DFT results

the Co-Pt-Ni-Sn compound Co3Pt3NiSn (space group Amm2) was studied in SevenNet-l3i5 (machine-learned potential), where its atomic volume equals 14.1 Å³ per atom.

Within GGA-PBEsol, the Pt-Au-Ni compound Pt4AuNi5 (space group P4/mmm) (remark: without LO-TO splitting) is found to have a highest phonon wavenumber at q = 0 (without LO–TO splitting) of 247 1/cm.

the Ag-Zn-Ga compound Ag6ZnGa (space group P-6m2) (under 6 GPa) was studied in BLYP (remark: doubtful: the k-mesh, or the interpolation on it, may be too coarse), where its density of electronic states g(E) within roughly 0.2 eV on either side of the Fermi level equals 0.279 states/eV per atom.

Within GFN1-xTB (tight binding), lead titanium oxide (PbTi3O7) (space group P21/m) (uniaxial strain ∥ [100]: -1%) is found to have an atomic volume of 10.6 Å³ per atom.